{"compound": "Ge2In2STe4", "space_group": "Cm", "system": "at 2 GPa", "method": "DFT (PBEsol)", "density of states N(E) averaged over approximately EF ± 0.2 eV [states/eV per atom]": 0.334}
{"compound": "hexagonal close-packed Pd", "method": "rSCAN", "density of states N(E) averaged over approximately EF ± 0.2 eV [states/eV per atom]": 2.213}
{"compound": "As2GaIn2N", "space_group": "No. 156", "system": "pressurized to 3 GPa", "method": "DFT (PBE)", "density of states N(E) averaged over approximately EF ± 0.2 eV [states/eV per atom]": 0.182}
{"compound": "C2N2Ta3V", "space_group": "No. 156", "method": "PW91", "density of states N(E) averaged over approximately EF ± 0.2 eV [states/eV per atom]": 0.577}